Calculated properties

[r2SCAN on HSE06 geometries] B4 ZnO, O-site vacancy (V(O)), charge +1, spin 1/2, about C3v symmetry, nucleus: Zn with 4 O at 1.96 to 1.97 Å, 3.25 Å from the atom with the most spin (remark: this charge is never the stable one): eQV_zz/h (⁶⁷Zn) = -1.22 MHz, spin-up minus spin-down electron count in the atom's Voronoi cell = 0.002 electrons
[DD-PBE0 on HSE06 geometries] InGaZnO4 [P2/m], Si on Ga's site next to a vacancy of Zn, Ga and Zn ordered in rows, charge 0, spin 1/2, about C1 symmetry, nucleus: Zn with 4 O at 1.97 to 1.99 Å, 1.99 Å from the atom with the most spin (remark: this charge is never the stable one): eQV_zz/h (⁶⁷Zn) = 10.6 MHz, spin-up minus spin-down electron count in the atom's Voronoi cell = 0.001 electrons